Compound, Symmetry, System, Method, Remark, Result
gaseous Ir(acac)(C2H4), -, name: (acetylacetonato)(ethylene)iridium, ωB97M-V//ωB97X-D3(BJ), -, contribution of iridium 5d atomic orbitals to the molecular orbital holding the excess electron in the relaxed anion 74 %; contribution of iridium 6s atomic orbitals to the molecular orbital holding the excess electron in the relaxed anion 16 %; contribution of carbon 2p atomic orbitals to the molecular orbital holding the excess electron in the relaxed anion 6 %; root-mean-square radius of the excess electron's orbital at the optimized anion geometry 1.4 Å
aqueous-phase reaction in which H2O2 oxidizes the Ge-H bond of a Ge(SiH3)(OH)2-H cluster used to model SiGe, -, "3 further explicit waters, etchant at 1 mol/L, one-step oxidation", ωB97M-V/SMD//B3LYP-D4, "this method missed its lab check; the change with temperature is unreliable; B3LYP-D4 and ωB97M-V disagree, so the saddle may be misplaced; probably too high, as this functional overestimates saddles with a long O-O bond; ωB97M-V's barriers for Ge and SiGe are far above those from measured etch rates", ΔG‡ at 80 °C (maximum rise in G from the reactants or any prior minimum) 172.6 kJ/mol; log10(k_Eyring/s⁻¹) per bond at 80 °C with 1 mol/L etchant -12.7
"Si–Ar pair (neutral atoms, isolated)", -, "lowest electronic state found, spin-unrestricted", scalar-relativistic ωB97M-V, unlike r2SCAN's, number of spin-up minus spin-down electrons with the atoms 0.45 Å apart 2; number of spin-up minus spin-down electrons with the atoms 0.5 Å apart 2; number of spin-up minus spin-down electrons with the atoms 0.6 Å apart 2; number of spin-up minus spin-down electrons with the atoms 0.7 Å apart 2; number of spin-up minus spin-down electrons with the atoms 0.8 Å apart 2
titanium nitride, Fm-3m, "in compression along [110], other stresses relaxed", DFT (r2SCAN), -, true compressive stress at 12% compression 73.9 GPa; true compressive stress at 14% compression 89.1 GPa; true compressive stress at 16% compression 103.2 GPa; true compressive stress at 18% compression 114.5 GPa
single Ir adatom at a close-packed step of fcc Co(100), -, -, RPBE, "the adatom is metastable, as it's lower once it enters or rearranges the surface", "shortest distance to an Co atom at the bottom of the step 2.45 Å; QTAIM charge at the foot of the step -0.56 e; Hirshfeld spin moment, absolute value, at the step's foot 1.25 μB"
SiFI3* → SiI3* + F* on the Si-terminated Mo3Si(110) surface, -, -, harmonic transition-state theory on optB88-vdW//rev-vdW-DF2, the same calculation in rev-vdW-DF2 missed its lab check on barriers, "log10(k_1/s⁻¹), forward step, T = 200 °C -2.9; log10(k_1/s⁻¹), forward step, T = 300 °C -0.1; log10(k_1/s⁻¹), forward step, T = 400 °C 1.9; log10 k_b (s⁻¹ per site, unit coverages) at 300 °C -0.9; common logarithm of the reaction probability per molecule striking the surface from the gas at 300 °C 0.0"
vacuum-separated ZrO2 (011) slab containing 8 cation planes and constructed from the non-centrosymmetric orthorhombic structure (space group Pca2_1), -, "polar axis c, with 1 × (3 O replaced by 2 N) on each face per 38 Å² cell", PBEsol on r2SCAN+rVV10 geometries, not checked against measurements, parent-crystal ΔE vs. bulk monoclinic (P21/c) 52.3 meV per cation
elementary step CH3O* + * → HCHO* + H* on C54-TiSi2(111) with Si termination, -, -, RPBE//rev-vdW-DF2, -, activation barrier relative to the adsorbed reactant 1.30 eV
rearranged OH-terminated amorphous Al2O3 with 5.4 OH/nm² replaced by F, -, 1.11 nm² cell, RPBE//r2SCAN+rVV10, "a rebuilt layer, which a real surface needn't reach; one patch of a glass that a learned potential made", "modification-induced vacuum level shift, measured against the potential deep inside the slab 1.58 eV"
disilicon dinitride oxide, Cmc21, "Mn(i) center, in the lowest form on its migration path", hybrid DFT (HSE06), not checked against measurements, "ΔV_rel (q = +2, E_F = E_V) -8.6 Å3; relaxation volume in charge state +2 with the Fermi level at the conduction band minimum 10.0 Å3"
RuF4* → RuF3* + F* on Ru(0001), -, -, rev-vdW-DF2, this method missed its lab check, activation barrier relative to the adsorbed reactant 0.17 eV
aminated monoclinic HfO2(001) with bridging NH2 and OH densities of 3.8 and 3.8 nm⁻², -, "etch step *Hf + *OH + HBr(g) → *Hf-Br + H2O(g) (HBr turning OH into H2O), 1.06 nm² cell", RPBE//r2SCAN+rVV10, "not checked against measurements; the surface is metastable, as it has a lower form", binding energy of the reactant on the surface before reaction (negative if bound) 0.07 eV
eta-Zn2Mg, P63/mmc, r2SCAN structure, PBEsol + Boltzmann transport with a constant mean free path, the same calculation in r2SCAN missed its lab check, apparent carrier conc. n_Hall at 295 K (from magnitude of avg. R_H) 2.55 ×10²² cm⁻³; Hall-effect mobility at 295 K per nm of carrier mean free path 1.70 cm² V⁻¹ s⁻¹
"isolated Ir atom on defective free-standing ML 1H-WS2 (one V_S, upper S sublayer)", -, -, r2SCAN+rVV10, this method missed its lab check, "E_sheet + E_free atom − E_sheet+atom at the most stable site 5.54 eV; ΔE_TS for atom permeation, referenced to the gas-phase atom -0.67 eV; formation energy at the most stable site, referenced to bulk Ir 2.04 eV; transition-state energy of through-layer migration, bulk iridium as reference 6.92 eV; energy change from an adatom on the pristine sheet to the most stable site -2.74 eV; energy change from an adatom on the pristine sheet to the transition state for crossing the sheet 2.14 eV"
"gas-to-solid reaction forming one TaSi2(s) from TaF5(g) and 13/2 SiH2I2(g), with 5/4 SiF4(g), 13/4 SiI4(g) and 13/2 H2(g) as by-products", -, -, CCSD(T) with measured sublimation enthalpies and rev-vdW-DF2's formation energy of the solid, -, 298 K reaction enthalpy -3.60 eV
the second transition state in the aqueous oxidation of the Ge-Ge bond of GeHF2-GeH3 (a cluster model of germanium) by HO2⁻, -, "3 further explicit waters, etchant at 1 mol/L, multistep oxidation; at this point: Ge-O forms, Ge-Ge breaks, O-O breaks and H transfer", ωB97M-V/SMD//B3LYP-D4, "probably too high, as this functional overestimates saddles with a long O-O bond", Ge-Ge WBO (bond to leaving group) 0.59; partial charge on the central Ge from IAO population analysis 1.28 e; IAO partial charge of the leaving germanium atom 0.27 e